Task: estimate the PET-OMat-S+D3(BJ) (machine-learned potential) result for Cd4Se3Te [P3m1] (+3% uniaxial strain along [0001]).
Answer: strain-induced change in total energy 4.719 meV per atom and uniaxial normal stress (compression negative) 1.704 GPa

Q: What does PET-OMAD-S+D3(BJ) (machine-learned potential) give for γ-GaSe [R3m] (+2.4% biaxial strain in the (0001) plane, other dimensions held)?
A: The strain-induced change in total energy is 9.707 meV per atom and the mean in-plane stress σ_∥ (positive = tensile) is 2.687 GPa.

Q: What does non-SCC DFTB (tight binding) give for SiO2 (silicon(IV) oxide) [No. 9] (ε_[100] = -3%, uniaxial)?
A: The strain-induced change in total energy is 1.876 meV per atom and the uniaxial normal stress (compression negative) is -1.528 GPa.

Q: What does SevenNet-l3i5 (machine-learned potential) give for W3Nb3C5 [No. 8] ((001) in-plane biaxial strain of -1.6%)?
A: The strain-induced change in total energy is 4.985 meV per atom and the mean in-plane stress σ_∥ (positive = tensile) is -4.302 GPa.

Q: What does PBE+D3(BJ) give for Al4Te2SeS [P3m1] (+1.6% biaxial strain in the (0001) plane, other dimensions held)?
A: The strain-induced change in total energy is 4.225 meV per atom and the mean in-plane stress σ_∥ (positive = tensile) is 1.592 GPa.

Task: estimate the GFN1-xTB (tight binding) result for Ga3Al2P5 [Cm] (-3% uniaxial strain along [100], other dimensions held).
Answer: strain-induced change in total energy 8.695 meV per atom and uniaxial normal stress (compression negative) -4.337 GPa

Q: What does PBE give for cubic Pb2CoTeO6 (+3% equibiaxial strain in (001), other strain components zero) (remark: not the ground state; doubtful)?
A: The strain-induced change in total energy is 15.14 meV per atom.

Q: What does r²SCAN give for TiZrHfSiO8 [No. 3] ((100) in-plane biaxial strain of +1%)?
A: The strain-induced change in total energy is 1.671 meV per atom and the mean in-plane stress σ_∥ (positive = tensile) is 2.395 GPa.

Task: estimate the PBE+D3(BJ) result for NaCl-type lanthanum monophosphide ((001) in-plane biaxial strain of -1.5%).
Answer: strain-induced change in total energy 8.149 meV per atom and mean in-plane stress σ_∥ (positive = tensile) -3.325 GPa

Q: What does SevenNet-0 (machine-learned potential) give for ordered Hf0.25Zr0.75O2 [No. 121] ((001) in-plane biaxial strain of -2.4%)?
A: The strain-induced change in total energy is 21.22 meV per atom and the mean in-plane stress σ_∥ (positive = tensile) is -12.35 GPa.

Task: estimate the GFN1-xTB (tight binding) result for Ge5Si [No. 156] ((11-20) in-plane biaxial strain of +1.5%).
Answer: strain-induced change in total energy 4.451 meV per atom and mean in-plane stress σ_∥ (positive = tensile) 1.906 GPa

Task: estimate the SevenNet-0 (machine-learned potential) result for TiCaSrO4 [No. 107] ((001) in-plane biaxial strain of -3%).
Answer: strain-induced change in total energy 19.48 meV per atom and mean in-plane stress σ_∥ (positive = tensile) -8.264 GPa

Q: What does r²SCAN give for InAg3Au [No. 160] ((0001) in-plane biaxial strain of +1.5%) (remark: doubtful)?
A: The strain-induced change in total energy is 2.778 meV per atom.

Q: What does PBE give for a sheet of CdGeI6 (+1.6% in-plane biaxial strain)?
A: The strain-induced change in total energy is 1.232 meV per atom and the avg. in-plane σ_2D (tension > 0) is 0.289 N/m.

Task: estimate the PET-OMat-S (machine-learned potential) result for Ni5Pt3CoFe3 [No. 47] (shear strain of +2.25% between the [001] and [100] directions).
Answer: strain-induced change in total energy 2.851 meV per atom and τ 3.372 GPa

Task: estimate the SevenNet-0 (machine-learned potential) result for Zr5C2N3 [C2/m] (+1.8% shear strain between [010] and [100]).
Answer: strain-induced change in total energy 1.799 meV per atom and τ 2.535 GPa

Q: What does PET-OMat-S (machine-learned potential) give for CuPt-ordered InGaAs2 [R3m] (+2.4% biaxial strain in the (0001) plane)?
A: The strain-induced change in total energy is 10.64 meV per atom and the mean in-plane stress σ_∥ (positive = tensile) is 2.563 GPa.

Task: estimate the PBE result for Y5Si3C [P63/mcm] (+2.4% uniaxial strain along [1-100]).
Answer: strain-induced change in total energy 4.706 meV per atom and uniaxial normal stress (compression negative) 2.960 GPa

Q: What does PBE give for Ga2InScO6 [No. 146] (+1.5% equibiaxial strain in (0001), other strain components zero)?
A: The strain-induced change in total energy is 6.450 meV per atom and the mean in-plane stress σ_∥ (positive = tensile) is 6.299 GPa.

Q: What does PET-OMat-S+D3(BJ) (machine-learned potential) give for Mg2AsCl [No. 160] ((0001) in-plane biaxial strain of +1.5%)?
A: The strain-induced change in total energy is 3.335 meV per atom and the mean in-plane stress σ_∥ (positive = tensile) is 1.387 GPa.

Q: What does SevenNet-0 (machine-learned potential) give for ordered W0.6Mo0.4C [No. 8] (+1.5% equibiaxial strain in (100), other strain components zero)?
A: The strain-induced change in total energy is 12.18 meV per atom and the mean in-plane stress σ_∥ (positive = tensile) is 11.90 GPa.

Task: estimate the revPBE+D3 result for ordered Cd0.5Zn0.5O [No. 156] ((10-10) in-plane biaxial strain of +0.75%).
Answer: strain-induced change in total energy 0.594 meV per atom and mean in-plane stress σ_∥ (positive = tensile) 0.997 GPa

Task: estimate the PBEsol result for Ti4GeSi7 [C2] (+1% uniaxial strain along [001]).
Answer: strain-induced change in total energy 1.184 meV per atom and uniaxial normal stress (compression negative) 2.861 GPa

Task: estimate the rigid-ion Morse (force field) result for SnAl2O5 [No. 63] ((001) in-plane biaxial strain of +0.8%).
Answer: strain-induced change in total energy 1.466 meV per atom and mean in-plane stress σ_∥ (positive = tensile) 2.722 GPa

Task: estimate the SevenNet-0 (machine-learned potential) result for ordered W0.25Mo0.75C [No. 25] (+2.4% equibiaxial strain in (001), other strain components zero).
Answer: strain-induced change in total energy 31.26 meV per atom and mean in-plane stress σ_∥ (positive = tensile) 18.73 GPa

Q: What does rev-vdW-DF2 give for h-boron nitride [No. 194] ((0001) in-plane biaxial strain of -2%)?
A: The strain-induced change in total energy is 25.62 meV per atom and the mean in-plane stress σ_∥ (positive = tensile) is -23.77 GPa.

Q: What does PBE give for Ga3Pd7 [No. 12] ((001) in-plane biaxial strain of -3%)?
A: The strain-induced change in total energy is 19.51 meV per atom and the mean in-plane stress σ_∥ (positive = tensile) is -6.937 GPa.

Task: estimate the LDA result for cubic antiperovskite Na3OCl ((001) in-plane biaxial strain of +2%).
Answer: strain-induced change in total energy 3.829 meV per atom and mean in-plane stress σ_∥ (positive = tensile) 1.820 GPa

Task: estimate the PET-OMat-S (machine-learned potential) result for BaCaLuAsO6 [P42/mmc] (-1% biaxial strain in the (001) plane).
Answer: strain-induced change in total energy 2.642 meV per atom and mean in-plane stress σ_∥ (positive = tensile) -3.299 GPa

Task: estimate the PET-MAD-S 1.6 (machine-learned potential) result for beta-Ge3N4 [P63/m] (-1% uniaxial strain along [0001]).
Answer: strain-induced change in total energy 1.603 meV per atom and uniaxial normal stress (compression negative) -4.035 GPa

Q: What does EAM (force field) give for L12 AgPt3 [No. 221] ((110) in-plane biaxial strain of +1.5%)?
A: The strain-induced change in total energy is 6.489 meV per atom and the mean in-plane stress σ_∥ (positive = tensile) is 4.459 GPa.

Task: estimate the PBEsol result for GeScBiTe4 [No. 119] (ε_[001] = +2%, uniaxial).
Answer: strain-induced change in total energy 3.923 meV per atom and uniaxial normal stress (compression negative) 1.946 GPa